Calculated properties

We ran DFT (PBEsol) on LiMgFeO3 (Imm2) (+0.75% uniaxial strain along [001]) (remark: doubtful: it relaxed to a cell whose proportions differ from the given one's by over 8%) and found that its harmonic mean of the directional hole effective masses is 1.546 m_0, its largest local magnetic moment (spin contribution) is 3.808 Bohr magnetons, its strain energy per atom is 0.253 meV atom⁻¹ and its longitudinal stress in uniaxial tension (+) or compression (−) is 1.546 GPa.